DFT results

La2W2O9 (P-1) by WC (remark: doubtful: it includes the strain energy of another functional's geometry) -> heat of formation -2.9 eV per atom; vs expt.: formation enthalpy -3707 kJ/mol
(110)-oriented tetragonal Mg₂TiAu₃ surface (P4/mmm, No. 123), 6.7 Å film by r²SCAN (remark: doubtful) -> net spin moment 0.2 μB per atom